First-principles data

At the r2SCAN with HSE06 band edges level, N on O's site in RbBe2P3O10 (C2/c) (site 8f at 0.05 0.27 0.65, in the growth that favours it most) shows a midgap formation energy of 1.09 eV.

According to r2SCAN with HSE06 band edges, Zr on the Ce site (ZrCe) in fluorite CeO₂ (under the most favorable growth conditions for the defect) has a midgap formation energy of 0.61 eV.

At the r2SCAN with HSE06 band edges level, F on the O site (FO) in La₂AgP₂O (C2/m) (under the most favorable growth conditions for the defect) (remark: further charges may be stable) shows a midgap formation energy of 0.52 eV.

According to r2SCAN with HSE06 band edges, Ba on the Ca site (BaCa) in Ba₂Ca(BO₃)₂ (C2/m) (under the most favorable growth conditions for the defect) has a midgap formation energy of 0.93 eV.

At the r2SCAN with HSE06 band edges level, Cl on O's site in Ba4Zr3O10 (I4/mmm) (site 4e at 0 0 0.21, in the growth that favours it most) (remark: further charges may be stable) shows a midgap formation energy of -0.35 eV.

According to r2SCAN with HSE06 band edges, Cl on the O site (ClO) in Si₂ON₂ (Cmc2₁) (under the most favorable growth conditions for the defect) (remark: further charges may be stable) has a midgap formation energy of 2.10 eV.

At the r2SCAN+rVV10 with HSE06 band edges level, O vacancy in Ba4O3 (P-43m) (in the growth that favours it most) (remark: further charges may be stable) shows a midgap formation energy of 0.07 eV.

According to r2SCAN with HSE06 band edges, Te on the vanadium site (Te_{V}) in V₂Te₂O₉ (P2₁/c) (4e site at (-0.0, 0.25, 0.04), most favorable growth conditions for the defect) has a midgap formation energy of 0.61 eV.